Simulation summary

[r²SCAN+rVV10] Ba(SCN)2 (C2/c): theoretical density = 2.89 g/cm^3, signed distance to the hull of all other phases (positive above) = 142 meV per atom, atomisation energy per atom = 5.36 eV per atom
[r²SCANh] LuAg16Ga7Al8S32 (I-4): theoretical density = 4.36 g/cm^3, signed distance to the hull of all other phases (positive above) = 16 meV per atom
[DFT (r2SCAN)] Sc30C40Cl (C2), non-spin-polarized: theoretical density = 3.53 g/cm^3, atomisation energy per atom = 6.48 eV per atom, electronic DOS g(EF) = 0.226 per eV per atom
[DFT (r2SCAN)] BaAuSb (P63/mmc): theoretical density = 8.07 g/cm^3, signed distance to the hull of all other phases (positive above) = -127 meV per atom, atomisation energy per atom = 3.73 eV per atom, electronic DOS g(EF) = 0.03 per eV per atom
[r²SCAN+rVV10] Cs2(SH)I (P2_1/m): theoretical density = 4.13 g/cm^3, signed distance to the hull of all other phases (positive above) = 17 meV per atom, atomisation energy per atom = 2.97 eV per atom
[r²SCAN+rVV10] Ag2HgSiSe3S (Cm): theoretical density = 6.11 g/cm^3, signed distance to the hull of all other phases (positive above) = 42 meV per atom, atomisation energy per atom = 3.20 eV per atom
[r²SCAN+D4] CdZn7P8Se8S16 (C2): theoretical density = 3.80 g/cm^3, signed distance to the hull of all other phases (positive above) = 11 meV per atom
[DFT (r2SCAN)] Bi15Zr16AsO56 (R-3m): theoretical density = 7.33 g/cm^3, atomisation energy per atom = 5.80 eV per atom
[DFT (r2SCAN)] Nb, non-spin-polarized: theoretical density = 8.56 g/cm^3, atomisation energy per atom = 6.43 eV per atom, electronic DOS g(EF) = 1.42 per eV per atom [experimental value: Nb (Im-3m): density 8.57 g/cm³ (at STP), cohesive energy 7.57 eV per atom]
[r²SCAN+rVV10] BaZn(CO3)2 (R-3): theoretical density = 4.40 g/cm^3, signed distance to the hull of all other phases (positive above) = 28 meV per atom, atomisation energy per atom = 5.67 eV per atom
[r²SCAN+rVV10] Gd2TiO5 (Pnma): theoretical density = 6.67 g/cm^3, signed distance to the hull of all other phases (positive above) = -24 meV per atom, atomisation energy per atom = 7.18 eV per atom
[DFT (r2SCAN)] Na2CuP (Cmcm): theoretical density = 3.01 g/cm^3, signed distance to the hull of all other phases (positive above) = -37 meV per atom, atomisation energy per atom = 2.83 eV per atom
[r²SCAN+rVV10] Ca3Pd4Bi8 (Pbam): theoretical density = 9.55 g/cm^3, signed distance to the hull of all other phases (positive above) = -15 meV per atom, atomisation energy per atom = 3.55 eV per atom, electronic DOS g(EF) = 0.37 per eV per atom
[r²SCAN+rVV10] K3Er4Cu5Te10 (Pmn2_1): theoretical density = 6.44 g/cm^3, signed distance to the hull of all other phases (positive above) = 12 meV per atom
[DFT (r2SCAN)] pyrochlore Y2Ge2O7 (Fd-3m): theoretical density = 5.93 g/cm^3, signed distance to the hull of all other phases (positive above) = -48 meV per atom, atomisation energy per atom = 6.12 eV per atom
[DFT (PBEsol)] Sc32OsSb31 (Im-3m): theoretical density = 6.19 g/cm^3, signed distance to the hull of all other phases (positive above) = 328 meV per atom, electronic DOS g(EF) = 1.10 per eV per atom
[DFT (PBEsol)] LaCuO3 (R-3c): theoretical density = 7.38 g/cm^3, signed distance to the hull of all other phases (positive above) = -18 meV per atom, electronic DOS g(EF) = 0.28 per eV per atom
[DFT (r2SCAN)] NdBN (Cmcm): theoretical density = 6.98 g/cm^3, signed distance to the hull of all other phases (positive above) = 51 meV per atom, electronic DOS g(EF) = 0.25 per eV per atom
[DFT (r2SCAN)] ScRh36Sn23 (R3): theoretical density = 10.09 g/cm^3, signed distance to the hull of all other phases (positive above) = 88 meV per atom, atomisation energy per atom = 4.94 eV per atom, electronic DOS g(EF) = 0.30 per eV per atom
[r²SCAN+rVV10] Ba2CdSb2 (Cmc2_1): theoretical density = 5.54 g/cm^3, signed distance to the hull of all other phases (positive above) = -18 meV per atom, atomisation energy per atom = 3.34 eV per atom
[DFT (r2SCAN)] scheelite-type NdAsO4: theoretical density = 6.16 g/cm^3, signed distance to the hull of all other phases (positive above) = -187 meV per atom
[DFT (r2SCAN)] Ta2AlC MAX phase (P6_3/mmc): theoretical density = 11.69 g/cm^3, signed distance to the hull of all other phases (positive above) = 6 meV per atom, atomisation energy per atom = 7.34 eV per atom, electronic DOS g(EF) = 0.31 per eV per atom [experimental value: density 11.46 g/cm³]
[DFT (r2SCAN)] Be32AsSe31 (P-43m): theoretical density = 4.23 g/cm^3, signed distance to the hull of all other phases (positive above) = 22 meV per atom, atomisation energy per atom = 4.07 eV per atom, electronic DOS g(EF) = 0.20 per eV per atom
[DFT (r2SCAN)] Zr3AgN (Cmcm): theoretical density = 7.42 g/cm^3, signed distance to the hull of all other phases (positive above) = -7 meV per atom, atomisation energy per atom = 5.83 eV per atom, electronic DOS g(EF) = 0.66 per eV per atom
[DFT (r2SCAN)] Ti4TaN4 (I4/m): theoretical density = 7.44 g/cm^3, signed distance to the hull of all other phases (positive above) = 40 meV per atom, atomisation energy per atom = 6.79 eV per atom, electronic DOS g(EF) = 0.40 per eV per atom
[DFT (PBEsol)] ScHf3N (Pmn21): theoretical density = 10.89 g/cm^3, signed distance to the hull of all other phases (positive above) = 50 meV per atom, electronic DOS g(EF) = 0.67 per eV per atom
[hybrid DFT (HSE06)] cubic perovskite BaNbO3: theoretical density = 6.80 g/cm^3, signed distance to the hull of all other phases (positive above) = 6 meV per atom
[r²SCAN+rVV10] LiRhIn4 (I4/mcm): theoretical density = 7.72 g/cm^3, signed distance to the hull of all other phases (positive above) = 41 meV per atom, atomisation energy per atom = 3.34 eV per atom, electronic DOS g(EF) = 0.41 per eV per atom
[DFT (r2SCAN)] CrNiB (Pnma), no spin: theoretical density = 7.52 g/cm^3, atomisation energy per atom = 4.98 eV per atom, electronic DOS g(EF) = 0.732 per eV per atom
[DFT (r2SCAN)] Bi13O20 (I23): theoretical density = 9.17 g/cm^3, signed distance to the hull of all other phases (positive above) = 24 meV per atom, atomisation energy per atom = 3.87 eV per atom
[r²SCAN+rVV10] ScZr2In (P4/mmm): theoretical density = 6.40 g/cm^3, signed distance to the hull of all other phases (positive above) = 40 meV per atom, atomisation energy per atom = 5.00 eV per atom, electronic DOS g(EF) = 0.89 per eV per atom
[DFT (r2SCAN)] HfZrO (P-31m): theoretical density = 10.16 g/cm^3, signed distance to the hull of all other phases (positive above) = 17 meV per atom, atomisation energy per atom = 6.91 eV per atom, electronic DOS g(EF) = 0.27 per eV per atom